Computed values

crystal; space group; system; theory; remark; surface energy [J m-2]
C2 Nb1 Ta2 W1; P3m1; (11-20) surface, 9.3 Å thick film; DFT (LDA); doubtful: it includes the strain energy of another functional's geometry; 3.82
Br3 Ca1 In1; Cmcm; (010) surface, 13.8 Å thick film; DFT (PBEsol); -; 0.11
Nb2 Te3; C2/m; (100) surface, 6.2 Å thick film; HSE12; doubtful: it includes the strain energy of another functional's geometry; 0.02
Ta1 W5; C2/m; (110) surface, 6.0 Å thick film; DFT (PBEsol); -; 4.08
Mo1 Ta1 W1; Fmm2; (100) surface, 6.4 Å thick film; MACE-MPA-0 (machine-learned potential); -; 3.52
C3 Ti2 Zr2; C2/m; (010) surface, 6.5 Å thick film; hybrid DFT (HSE06); doubtful: it includes the strain energy of another functional's geometry; 3.16
Al2 Mo1 Ru3; P4/mmm; (101) surface, 8.5 Å thick film; vdW-DF3-opt2; doubtful: it includes the strain energy of another functional's geometry; 3.06
Mg1 Sn2; C2/m; (110) surface, 6.1 Å thick film; DFT (PBEsol); -; 0.44